Simulation summary

| formula | symmetry | case | theory | remark | result |
|---|---|---|---|---|---|
| CoIrZrMg | F-43m, no. 216 | +3% biaxial strain in the (110) plane | DFT (PBEsol) | - | cell volume per atom 15.7 Å³ per atom |
| ordered Mg₀.₄Cd₀.₂Zn₀.₄S | I-4m2, no. 119 | - | OFR2 | - | cell volume per atom 21.5 Å³ per atom |
| CuMnCo₂Sc₂Ge₄ | C222, no. 21 | - | MACE-MPA-0 (machine-learned potential) | - | wavenumber of the lowest-lying optical phonon at the Brillouin zone centre (negative if imaginary) 71.21 cm-1 |
| TlRbSiSe₃ | P1, no. 1 | - | DFT-LDA | doubtful: it includes the strain energy of another functional's geometry | energy of mixing ΔE_mix (reference states: Tl₂SiSe₃ and Rb₂SiSe₃, both in space group P-1) -5.596 meV per atom |
| AuPtNb₂ | Cmmm, no. 65 | - | hybrid DFT (HSE06) | - | calculated energy gap 0.00 eV |
| HfRhPtZn | I-4m2 | - | DFT-LDA | - | electronic density of states near the Fermi level (within about 0.2 eV) 0.282 states/eV per atom; mean Fermi velocity ⟨vF⟩ 7.429 10⁵ m/s |
| Cr₂LaSi₂C | P4/mmm, no. 123 | +1% uniaxial strain along [001] | SevenNet-0 (machine-learned potential) | - | cell volume per atom 14.7 Å³ per atom |
| AlGa₂Mn₃ | Cmmm, no. 65 | +3% shear strain between [010] and [001] | DFT (PBEsol) | - | electronic density of states near the Fermi level (within about 0.2 eV) 0.498 states/eV per atom; near-EF spin polarization -33.27 %; highest spin magnetic moment among all atomic sites 2.426 Bohr magnetons; elastic strain energy 4.177 meV per atom; σ_shear 3.486 GPa |
| Cd₂Pt₃ | C2/m, no. 12 | - | DFT-LDA | - | cell volume per atom 16.0 Å³ per atom |
| ordered MnRu₂Al₁.₅In₁.₅ | I4/mmm, no. 139 | - | HISS | - | electronic density of states near the Fermi level (within about 0.4 eV) 0.205 states/eV per atom; near-EF spin polarization -6.77 %; highest spin magnetic moment among all atomic sites 4.476 Bohr magnetons |
| CrW₂Ta | Imm2, no. 44 | - | MACE-MPA-0 (machine-learned potential) | without LO-TO splitting | maximum zone-center phonon frequency (no LO-TO splitting) 263 cm-1 |
| Be₂MgSb₂ | P-3m1, no. 164 | - | DFT (r2SCAN) | - | wavenumber of the lowest-lying optical phonon at the Brillouin zone centre (negative if imaginary) 51.43 cm-1 |
| RbIn4I5 | I4/m | - | DFT-LDA | - | cell volume per atom 39.4 Å³ per atom |
| ordered BaFeRhAs₁.₅P₀.₅ | C2, no. 5 | - | hybrid DFT (HSE06) | - | ΔHf -0.59 eV per atom |
| AgGa3 | P4/mmm | - | DFT (PBEsol) | - | calculated density 7.693 g/cm3; average nearest-neighbor distance 2.854 angstrom; unit-cell edge length a 2.919 angstrom; c-axis lattice parameter 8.028 angstrom; mean Ga-site bond distance (CN = 12) 2.903 angstrom |
| HfIrRhNi | Pmmm | - | DFT (r2SCAN) | - | electronic density of states near the Fermi level (within about 0.2 eV) 0.830 states/eV per atom; mean Fermi velocity ⟨vF⟩ 3.665 10⁵ m/s; Drude plasma energy ħω_p averaged over directions 5.150 eV; bulk resistivity × MFP, directional mean 8.755 10⁻¹⁶ Ω m² |